Calculated properties

Q: What does r2SCAN+rVV10 give for the reaction C2H4(g) → C2H4* (addition to dangling bonds; one C atom bonds to the bare site) at a bare Si atom on otherwise H-covered 3C-SiC(001)-2×1 (a neighbouring Si bears H, 1.52 nm² cell) (remark: this method missed its lab check on barriers)?
A: The activation barrier relative to the adsorbed state is 0.03 eV, the ΔE_TS with reactants at infinite separation as reference is -0.17 eV, the barrier for the reverse reaction is 0.71 eV and the ΔE‡_overall, largest rise from any state to a subsequent one is 0.03 eV.

Q: What does r2SCAN with a full core hole give for an O atom (neighbours Ga at 1.95 Å (which has 4 O), Ga at 1.95 Å (4 O), Ga at 1.97 Å (3 O), Zn at 2.20 Å (4 O); 2.59 Å from the defect) at an O vacancy (charge 0; the missing O was bonded to 2 Ga and 2 Zn; nearest metals Ga at 1.6 Å, Ga at 1.7 Å, Zn at 2.6 Å, Zn at 2.8 Å and Zn at 3.3 Å) in a-Ga-Zn-O (cation ratio Ga:Zn = 1:2) (remark: such values missed their lab check; a learned potential made the glass; includes a lasting rearrangement of the glass)?
A: The O K-edge absorption onset shift relative to the same atom without the defect is 0.14 eV and the E_centroid(with defect) − E_centroid(without defect) for the same atom's O K-edge absorption is -0.34 eV.

Q: What does r2SCAN + transition-state theory with a kT/h prefactor give for V_O defect in the interface region of HfO2 on Ge(001) (0.4 Å into the amorphous HfO2 from interface 1, the upper (001) face of Ge against HfO2, total charge 0, reaction: the O vacancy + H2 → 2 H on its cations) (remark: one path at one site in one model; the bonds that change differ from those named; not checked against measurements)?
A: The decadic logarithm of the forward rate constant in 1/s, corrected for zero-point energy, at 125 °C is -3.8, the decadic logarithm of the forward rate constant in 1/s, corrected for zero-point energy, at 400 °C is 3.3, the log10 of the ZPE-corrected reverse rate constant in s⁻¹ at 125 °C is -9.5 and the log10 of the ZPE-corrected reverse rate constant in s⁻¹ at 400 °C is -0.1.

Task: estimate the transition-state theory on r2SCAN+rVV10 result for a lone Cu adatom on the Zr-alloyed Al(111) surface, with Zr in 25% of top-layer sites (remark: not checked against measurements; the adatom is metastable, as it's lower once it enters or rearranges the surface; the added element's arrangement is assumed; only a scale, as the barrier is under 3 kT).
Answer: site-to-site jump frequency per path along the easiest direction at 400 °C 2.7e+11 s⁻¹

Task: estimate the r2SCAN+rVV10//rev-vdW-DF2 result for the elementary step Al(CH3)3* → Al(CH3)2* + CH3* over the Al/Co termination of CoAl(110) after deposition of 14.3 Al atoms per nm² (surface cell area 0.91 nm²) (remark: the same calculation in rev-vdW-DF2 missed its lab check on clean surfaces' barriers; an adsorbed state may be short-lived; no saddle, as the path falls straight to the products; the slab's lower magnetic state isn't used; DFT didn't follow the whole path; the top lies below the separated reactants or products).
Answer: maximum energy along the proposed path relative to the separately adsorbed products 0.19 eV

Task: estimate the HISS result for O-vacancy defect in an a-In-La-O film composition of In:La = 5:1 (atomic) (remark: a learned potential made the glass; not checked against measurements; some of its traps are shallow in r2SCAN, and may ionise in a larger cell; at some sites another trap is over 1 eV lower).
Answer: σ of ε(+2/0) over sites 0.49 eV, site-to-site variation (standard deviation) of the +2/0 level, after any energetically favourable hop at each charge 0.52 eV and standard deviation over sites of the +2/0 transition level, both charges at one site 0.51 eV

Q: What does rev-vdW-DF2//r2SCAN+rVV10 give for the reaction ZrBr4* → Zr vacancy + ZrBr4(g) at a top Zr atom (originally bonded to 6 F) on β-phase ZrF4(-111) (1.80 nm² surface cell) (remark: not checked against measurements; a state may be metastable)?
A: The E_des of the etch product is 0.53 eV.

Task: estimate the r2SCAN on r2SCAN+rVV10 geometries result for a surface Ga atom (bonded to 3 N, and to N of the adsorbate; level with the adsorbate-free surface's top heavy atom; Ga-N 1.86 to 2.00 Å, Ga-adsorbate N 2.15 Å) beside the adsorbed product of the step NH3 → NH2* + H* (NH3 dissociates at a bond to H) on pristine GaN(10-10) (adsorbed at an areal density of 1.01/nm²) (remark: the product may have lower forms).
Answer: Bader atomic charge q(Ga) in the electronic ground state 1.60 e and net Bader charge of the core-ionized gallium atom, core-hole charge included 1.88 e

Task: estimate the LDA result for polar orthorhombic (Pca21) HfO2 with Ca on 3.12% of the cation sites, compensating vacancies on 1.56% of the O sites and uncompensated vacancies on 1.56% of the O sites (stress-free, one quasi-random Hf31CaO62 cell) (remark: not checked against measurements).
Answer: polycrystalline bulk modulus in the Hill approximation 228 GPa and polycrystalline shear modulus in the Hill approximation 110 GPa

Task: estimate the r²SCAN result for the oxygen vacancy neighboring nitrogen at the oxygen position (V_O–N_O) in monoclinic HfO2 (on O bonded to 3 Hf at 2.08 Å on average and O bonded to 3 Hf at 2.08 Å on average, magnetization 1 μB per cell at charge +2 and 0 μB per cell at charge +1, not the lowest-energy form at charge +1) (remark: one charge is never the lowest (negative U); such values missed their lab check).
Answer: relaxation energy in charge state +2, from the equilibrium geometry of charge state +1 1.05 eV, dimensionless Huang–Rhys coupling constant S for the defect relaxing in charge state +2 from its charge +1 geometry 32, accepting-mode phonon energy ħΩ for charge state +2, along the +2/+1 configuration coordinate 27 meV, relaxation energy in charge state +1, from the equilibrium geometry of charge state +2 1.13 eV, dimensionless Huang–Rhys coupling constant S for the defect relaxing in charge state +1 from its charge +2 geometry 32 and accepting-mode phonon energy ħΩ for charge state +1, along the +2/+1 configuration coordinate 30 meV

Q: What does r²SCAN give for an O atom (neighbours Zn at 1.91 Å (which has 3 O), Zn at 1.94 Å (4 O), Zn at 2.01 Å (4 O), Zn at 2.14 Å (4 O); 3.49 Å from the defect) at an O vacancy holding one H (charge 0; as H on metal; the missing O was bonded to 2 In and 2 Zn; nearest metals In at 2.0 Å, Zn at 2.1 Å, In at 2.2 Å, Zn at 2.2 Å and Zn at 3.5 Å) in a-In–Ga–Zn–O with cation ratio In:Ga:Zn = 1:1:2 (remark: a learned potential made the glass; this form is never the stable one in HSE06)?
A: The s-projected atomic spin population (PAW sphere) is 0.003 electrons and the p spin population ρ_p inside the atom's PAW sphere is 0.036 electrons.

Q: What does r2SCAN+rVV10 give for a free-standing (0001) film of 6 cation layers cut from wurtzite (P63mc) ZnO (2×2 cell, with 4 × (NH2⁻ added on the positive face and H⁺ added on the negative face) per 36 Å² cell) (remark: not checked against measurements)?
A: The percentage change from bulk in the separation of cation layers 1 and 2 (labelled from the positively polarised face) is -4.7 %, the percentage change from bulk in the separation of cation layers 2 and 3 (labelled from the positively polarised face) is 0.8 %, the percentage change from bulk in the separation of cation layers 3 and 4 (labelled from the positively polarised face) is 0.3 %, the percentage change from bulk in the separation of cation layers 4 and 5 (labelled from the positively polarised face) is 0.4 % and the percentage change from bulk in the separation of cation layers 5 and 6 (labelled from the positively polarised face) is 0.1 %.

Q: What does LAK on r2SCAN geometries give for an In atom (bonded to 6 O; to 5 O without the defect; 2.74 Å from the defect) at interstitial H (charge -1; as a hydroxyl; nearest metals In at 2.6 Å, Ga at 2.6 Å, In at 2.7 Å, Ga at 2.8 Å and In at 2.8 Å) in amorphous In-Ga-Zn oxide (In:Ga:Zn = 2:3:1) (remark: such values missed their lab check, which had only other elements; a learned potential made the glass; metals trap two of the electrons, and in HSE06 such forms are almost never as stable as charge +1; includes a lasting rearrangement of the glass)?
A: The ¹¹⁵In C_Q is 215 MHz.

Q: What does rev-vdW-DF2 give for adsorbed N2 on a molybdenum (110) surface already covered with 1.7 ethylbenzene molecules per square nanometer (1.75 nm² cell, PhEt: ethylbenzene) (remark: the search may have missed a lower arrangement of the layer)?
A: The q_ads (Bader) is -1.48 e, the Δφ on adsorption is -0.04 eV and the highest-frequency harmonic mode of the adsorbate is 1060 cm-1.

Task: estimate the r²SCAN result for Si_Ga at the P core of the 90° Shockley partial dislocation in cubic GaP [F-43m] (Burgers vector 1/6⟨112⟩, line along ⟨110⟩, glide plane (111), core structure: glide set, with the double-period reconstruction, one defect per 15.4 Å of line) (remark: this method missed its lab check in Si; includes the potential of a charged line, which depends on the cell).
Answer: E_b to the dislocation (E_b > 0 attractive), E_F at midgap, q_core = -1, q_bulk = +1 0.40 eV and segregation energy to the dislocation for charge state +1, sign chosen so that positive means attraction 0.05 eV

Q: What does PW6B95-D3(BJ)//ωB97X-D3(BJ) give for the gas-phase protolysis Pt(CH3)3Cp + CH3OH → Pt(CH3O)(CH3)3 + CpH (remark: the same calculation in ωB97M-V missed its lab check on transition metals' reaction enthalpies)?
A: The molar reaction enthalpy Δ_rH at T = 298 K is 145.1 kJ mol⁻¹.